Simulation summary

We ran DFT-r2SCAN on a neutral V_{N} center in N₃SiTi₄ in P6₃/mmc and found that its change of the net moment by a vacancy is 0.00 μB.

When Sc5O2 in C2/c is calculated with r²SCAN+rVV10, the magnetic moment is 0.0 μB/atom.

We ran r²SCAN+rVV10 on Sb₄V₃ in C2/m and found that its shear modulus is 50 GPa and its Young's modulus is 121 GPa.

When Cd₃₁MnO₁₆Te₁₆ in C2 is calculated with DFT-r2SCAN, the volume is 24 Å³/atom.